Calculations on an H atom (neighbours Zn at 1.64 Å (which has 4 O), In at 1.83 Å (4 O); nearest O at 2.55 and 2.57 Å) at interstitial H (charge -1; as H on metal; nearest metals Zn at 1.6 Å, In at 1.8 Å, Zn at 2.3 Å, Zn at 3.3 Å and In at 3.4 Å) in a-InZnO (In:Zn = 1:2) with HSE06 on r²SCAN geometries (remark: such values missed their lab check, which had only other elements; a learned potential made the glass; usually not the lowest form at this charge) yield a ²H QCC (C_Q) of 0.060 MHz and a quadrupolar asymmetry parameter η_Q of 0.48. With r²SCAN+rVV10, we obtain for the clean distorted cubic TaN(100) surface with an adsorbed In_6 cluster (unreacted with the surface) (remark: this method missed its lab check; the slab's magnetism may be an artefact; a soft, vacancy-free slab, unlike the real crystal) an E_upright/heaped − E_flat of 0.56 eV. Calculations on the aqueous reaction H2O2 + SiF(OH)(OSiH3)2 → SiF(OH)(OOH)(OSiH3) + SiH3(OH) (undissociated molecules at 1 mol/L in pure water, no explicit solvent) with ωB97M-V/SMD//B3LYP-D4 (remark: checked against only a few measurements) yield a change in Gibbs energy on reaction at 25 °C of 34.1 kJ mol⁻¹ and a reaction energy (electronic, no ZPE or thermal corrections) of 34.6 kJ mol⁻¹. With RPBE ΔSCF on r²SCAN+rVV10 geometries, we obtain for a C atom (in a molecule with no bond to the surface; bonded to N and 2 C; C-N 1.36 Å, C-C 1.40 to 1.41 Å) of intact adsorbed benzotriazole on Ru(0001) with one fcc-bound H atom per top-layer Ru atom (coverage 0.99 per nm²) (remark: its lab check passed, but had no case like this; a charge-transfer final state, so the main line may lie higher) a C 1s core-level binding energy relative to E_F (calibrated against one experimental peak) of 285.54 eV. With collision theory for hard spheres 5 Å across, we obtain for the gas-phase ligand exchange SnCl4 + Al(N(CH3)2)3 → Sn(N(CH3)2)Cl3 + Al(N(CH3)2)2Cl (remark: not checked against measurements; no saddle was found, and the real rate may be far lower; the pair may be trapped as a complex) a log10 of an upper limit on the rate constant (cm³ molecule⁻¹ s⁻¹) at 100 °C in the high-pressure limit of -9.7, a log10 of an upper limit on the rate constant (cm³ molecule⁻¹ s⁻¹) at 200 °C in the high-pressure limit of -9.6, a log10 of an upper limit on the rate constant (cm³ molecule⁻¹ s⁻¹) at 300 °C in the high-pressure limit of -9.6 and a log10 of an upper limit on the rate constant (cm³ molecule⁻¹ s⁻¹) at 400 °C in the high-pressure limit of -9.5. With DFT-r2SCAN, we obtain for an O vacancy holding one H (charge 0; as H on metal; the missing O was bonded to 4 Zn; nearest metals Zn at 1.8 Å, Zn at 2.2 Å, Zn at 2.8 Å, Zn at 2.9 Å and In at 3.4 Å) in amorphous In-Ga-Zn oxide (In:Ga:Zn = 1:3:6) (remark: not checked against measurements; a learned potential made the glass; it may ionize in a larger cell; this form is never the stable one in HSE06) a standard deviation of the full EPR spectrum due to In, Ga and H hyperfine splittings of 670.9 mT, an RMS field spread σ_B of the whole In, Ga and H EPR hyperfine pattern about its center of gravity (largest single-nucleus contribution excluded) of 8.4 mT and a spin participation number divided by the number of atoms in the cell (N ≈ 150) of 0.035. Calculations on the Pd_Sn defect in rutile SnO₂ in P4₂/mnm (charge -1, spin 1/2, about C2h symmetry, nucleus: Sn with 6 O at 1.99 to 2.08 Å, 3.72 Å from the atom with the most spin, mean of 2 alike) with PBEsol on HSE06 geometries (remark: rough, as it's sensitive to the k-mesh; the isotropic part lacks core polarization) yield an a_iso(¹¹⁹Sn) of -16.1 MHz and an anisotropic ¹¹⁹Sn hyperfine coupling constant b (A∥ = a + 2b) of -6.55 MHz. Calculations on the etch step (*N)3Si(NH2) + HF(g) + HF(g) → (*N)3SiF + HF(g) + NH3(g) (HF replacing NH2, with a second HF as the proton's relay) on amorphous Si3N4 with 4.3 NH2 and 4.3 NH per nm² (at a site where one Si atom starts bonded to N at 1.73, N at 1.73, N at 1.79, N at 1.79 Å, 1.16 nm² cell) with transition-state theory on HSE06-D3(BJ)//r²SCAN+rVV10 (remark: r2SCAN+rVV10 missed its lab check on barriers; a higher saddle may lie on the way; its edge-sharing tetrahedra may be unusually reactive; one patch of a glass that a learned potential made; one site of one small amorphous model; the saddle covers only a later part of the step; the surface is metastable, as it has a lower form) yield a log10 of the unimolecular rate constant in s⁻¹ at 25 °C, adsorbed state to transition state of -1.5, a log10 of the unimolecular rate constant in s⁻¹ at 250 °C, adsorbed state to transition state of 4.4 and a log10 of the unimolecular rate constant in s⁻¹ at 600 °C, adsorbed state to transition state of 7.6. Calculations on a Zn atom (bonded to 4 O; 3.99 Å from the defect) at interstitial H (charge -1; as H on metal; nearest metals Ga at 1.5 Å, Zn at 2.8 Å, Zn at 2.9 Å, Ga at 3.1 Å and Ga at 3.2 Å) in amorphous Ga-Zn oxide (Ga:Zn = 1:1) with HSE06 on r²SCAN geometries (remark: such values missed their lab check; a learned potential made the glass; usually not the lowest form at this charge; the sign means little, as η is near 1) yield a ⁶⁷Zn quadrupole coupling C_Q (eQV_zz/h) of -26.3 MHz. Calculations on [Fe(C₂HO₄)(H₂O)₄]⁺(aq) (octahedral, quintet, ligand bound by 2 carboxyl O, protonated at carboxyl O; ligand, in any protonation state: oxalate) with B3LYP-D4/C-PCM with no outer waters yield an O-H bond distance (most positive H) of 0.982 Å, a ZPE of 353.1 kJ mol⁻¹ and a coordination number of the Fe center of 6. With r²SCAN+rVV10, we obtain for the reaction Sn-O + H2 → Sn-H + H-O of one molecule with one Sn-O bond in a-ZnSnO₃ (at one 2.11 Å bond picked for a low transition state, with the attacked Sn bonded to 6 O, and the leaving O to 1 Zn and 2 Sn at angles of 116° and 133° to the bond) (remark: this method missed its lab check on reaction energies; a learned potential made the glass; other bonds change too; the search is unsure in glasses with a metal; reducing the cations instead may be far more favourable; the molecule falls apart with no barrier; includes a lasting rearrangement of the glass) a reaction energy relative to the gas-phase molecule and the pristine glass (negative = exothermic) of 0.33 eV. Calculations on bulk ZnTe (F-43m) in which 3.12% of the zinc sites are occupied by copper (impurity density 5.6×10²⁰ cm⁻³) (periodic array of neutral dopants, at the undoped r2SCAN+rVV10 lattice, no spin-orbit coupling) with DFT-r2SCAN (remark: not checked against measurements) yield a L-valley energy relative to the conduction band minimum in the undoped host of 0.355 eV and a doping-induced shift of the L valley relative to the conduction band edge of 0.000 eV. With HISS, we obtain for an O vacancy near the o-Hf₀.₅Zr₀.₅O₂(100)/a-Al₂O₃ interface (5.1 Å into the amorphous Al2O3 from interface 1, at a site bonded to 3 Al) (remark: one site in one model; a metastable level in HSE06; a nearby site is lower; a lower state of another sort isn't counted; a lower structure may be missing; the same calculation in HSE06 missed its lab check) a Fermi energy, from the orthorhombic Hf₀.₅Zr₀.₅O₂ VBM, at which charge states +2 and +1 are equally stable of 5.23 eV. With r²SCAN on r²SCAN+rVV10 geometries, we obtain for a C atom (in C3H9Si; bonded to 3 H and Si; C-Si 1.85 Å; one of 2 alike) of reacted SiMe3Cl (split into C3H9Si (on O) and Cl (on Hf)) on bare amorphous HfO2 (coverage 0.84 per nm²) (remark: one small patch, and a learned potential made the glass; other products may be lower) a ground-state QTAIM charge of C of -0.74 e, a net Bader charge of the core-ionized carbon atom, core-hole charge included of -1.41 e, a change in adsorbate Bader electron population from the ground state to the core-hole state (overestimates electron transfer) of 0.12 and a difference between the highest and lowest initial-state C 1s shifts of like atoms of 0.11 eV. Calculations on the short-circuited TiN(111)/Pca2_1-Hf₀.₅Zr₀.₅O₂(001)/TiN(111) heterostructure with each electrode terminated by its Ti plane (8 cation planes thick, ordered alloy, rock-salt TiN strained to fit the film, abrupt single-domain model, polarization counted from cubic fluorite, with 1/2 O added for each outermost cation at its top interface, at the bottom electrode) with RPBE on r²SCAN+rVV10 geometries (remark: the same calculation in r2SCAN+rVV10 missed its lab check; electrons in the film probably pin an interface's barrier; includes any change in the interface's bonding) yield a ΔΦ_B for electrons (P away from electrode − P toward electrode) of 0.43 eV. Calculations on the reaction NH3* + F* → NH2* + HF* on Ir(100) with harmonic transition-state theory on optB88-vdW//rev-vdW-DF2 (remark: the same calculation in rev-vdW-DF2 missed its lab check on barriers) yield a 300 °C reverse rate constant per site at unit coverages, log10(k/s⁻¹) of 4.9. Calculations on gaseous SeMe(OSiMe3)⁻ (doublet, anion of: methyl(trimethylsiloxo)selenium) with ωB97X-D3(BJ) yield a zero-point vibrational energy of 4.113 eV. With LAK on r²SCAN geometries, we obtain for an O atom (bonded to 1 In and 2 Ga; 2.86 Å from the defect) at interstitial H (charge -1; as a hydroxyl; nearest metals Ga at 2.2 Å, Zn at 2.4 Å, Zn at 2.5 Å, Ga at 2.5 Å and Zn at 2.6 Å) in amorphous multicomponent oxide with In, Ga and Zn cations in a mole ratio of 1:2:1 (remark: such values missed their lab check; a learned potential made the glass; metals trap two of the electrons, and in HSE06 such forms are almost never as stable as charge +1; includes a lasting rearrangement of the glass) a ¹⁷O quadrupole coupling C_Q (eQV_zz/h) of 5.27 MHz. Calculations on F on N's site with added H near the interface of Si3N4 on the polar faces of GaN (3.2 Å into the GaN from interface 1, the Ga face, (0001), of GaN against Si3N4) with DFT-HSE06 (remark: one site in one model; its depth differs with its charge; not checked against measurements) yield an E_b(H) at constant q = +2 (vs. free H atom, E_b > 0 means bound) of 0.26 eV and a H binding energy E_b (free-atom reference, E_F at the GaN VBM, positive = bound) of 2.60 eV. Calculations on an In atom (bonded to 6 O; 2.82 Å from the defect) at interstitial H (charge +1; as a hydroxyl; nearest metals Zn at 2.2 Å, In at 2.5 Å, Zn at 2.5 Å, In at 2.5 Å and In at 2.6 Å) in amorphous multicomponent oxide with In, Ga and Zn cations in a mole ratio of 5:1:6 with DFT-r2SCAN (remark: such values missed their lab check, which had only other elements; a learned potential made the glass) yield an indium-115 quadrupolar coupling C_Q of -121 MHz and a quadrupolar asymmetry parameter η_Q of 0.45. With harmonic transition-state theory on rev-vdW-DF2, we obtain for the reaction Mo(CH2CHCH2)Cp(CO)2* → Mo(CH2CHCH2)(CO)2* + (Cp)* on Mo(321) precovered with 1.8 CH2CHCH2 per nm² (1.67 nm² cell) (remark: this method missed its lab check on clean surfaces' barriers; the layer rearranges into a higher form than its reference, and a lower one may exist; an adsorbate's ring lies on the surface, and has nearly left its metal; the search may have missed a lower arrangement of the layer; may be too fast, as any rise to the separated fragments isn't counted) a log10 of the forward rate constant in s⁻¹ at 200 °C of 6.6, a log10 of the forward rate constant in s⁻¹ at 300 °C of 7.8 and a log10 of the forward rate constant in s⁻¹ at 400 °C of 8.6. Calculations on Ni on Al's site in zinc-blende AlAs in F-43m (neutral, 3 unpaired electrons) with DFT-r2SCAN yield an on-site IFC of Ni (softest axis) of 8.5 eV/Å², a middle eigenvalue of the on-site force-constant matrix of Ni of 8.6 eV/Å² and a largest eigenvalue of the on-site force-constant matrix of Ni of 8.6 eV/Å². Calculations on the aqueous cleavage of the Si-H bond of SiH-H on an edge of a ten-atom cage cut from silicon and capped with H, as on a (100) face (a cluster model of silicon) by F⁻ with NH4⁺ (3 further explicit waters, etchant at 1 mol/L, its parts already together, direct path with no adduct) with ωB97M-V/SMD//B3LYP-D4 (remark: this method missed its lab check; a lower path may exist) yield a ΔG‡ at 25 °C (maximum rise in G from the reactants or any prior minimum) of 96.0 kJ mol⁻¹ and a log10 of the per-bond transition state theory rate in s⁻¹ at 25 °C with 1 M preformed etchant complex of -4.0. With r²SCAN on HSE06 geometries, we obtain for the (Cd_Ga + Ge_Ga) complex in wurtzite GaN (charge +1, spin 1/2, about C1 symmetry, nucleus: Ga with 4 N at 1.93 to 1.95 Å, 1.95 Å from the atom with the most spin, the lower in isotropic coupling's size of 2 such) (remark: the isotropic part lacks core polarization; in a test radical the isotropic part was over 25% off the all-electron value) an isotropic hf interaction constant a of ⁶⁹Ga of -71.5 MHz and an axial hyperfine coupling constant b of ⁶⁹Ga (with A∥ = a + 2b) of 1.79 MHz.